DFT results

intermetallic BaZn in Pm-3m was studied in BLYP, where its density of states within about 0.2 eV of the Fermi level equals 0.707 states/eV per atom and its mean Fermi velocity equals 6.559 10⁵ m/s. Within HISS, nickel silicide (NiSi2) in Fm-3m (-2.25% biaxial strain in the (110) plane) is found to have a density of states within about 0.2 eV of the Fermi level of 0.208 states/eV per atom, a mean Fermi velocity of 7.628 10⁵ m/s, an energy relative to the unstrained cell of 8.639 meV/atom and a mean in-plane stress, positive in tension of -5.577 GPa.